1. PdKCsSi₂ (space group P6̄m2): LDA conduction-band effective mass 0.34 m0
2. Ge₇Se₆Te (space group C2/m): GAM conduction-band effective mass 0.27 m0
3. GaRb₆BAs₄ (space group C2), constrained to the Cs₆GaBAs₄ lattice: HSE conduction-band effective mass 0.34 m0
4. K2Se5 (space group C2/m): GGA-PBEsol conduction-band effective mass 0.25 m0
5. Pb₂TiCaO₆ (space group F4̄3m): GGA-PBEsol conduction-band effective mass 0.37 m0
6. cubic NbKO₃: MVS conduction-band effective mass 0.42 m0
7. Hg₂MgSe₃ (space group Cc): TM conduction-band effective mass 0.06 m0
8. SnGeS4 (space group P-42c): GGA-PBEsol conduction-band effective mass 0.23 m0
9. GaS (space group R3̄m), ε = +2.4% along [112̄0], all other strain components zero: r2SCAN+D3(BJ) (remark: doubtful) conduction-band effective mass 0.22 m0
10. C6Al2Cl10N2S4 (space group P-1), at 4.5 GPa: HISS conduction-band effective mass 1.92 m0
11. Sb₇O₅F₁₁ (space group C2), external pressure of 2.5 GPa: r²SCAN (remark: doubtful) conduction-band effective mass 1.64 m0
12. PSnF₇ (space group P1̄): r2SCAN+rVV10+SOC (remark: doubtful) conduction-band effective mass 2.31 m0
13. C₃H₃BrN₂O₃ (space group P2₁/m), biaxial ε∥ = -0.5%, (001) plane: r2SCAN+rVV10 conduction-band effective mass 3.90 m0
14. Sn3Br2I4 (space group P-3m1): r2SCAN+rVV10 conduction-band effective mass 0.41 m0
15. CsPH (space group C2/m): TASK conduction-band effective mass 0.73 m0
16. TaAgLi₂Se₂S₂ (space group Fmm2): GGA-PBEsol conduction-band effective mass 0.50 m0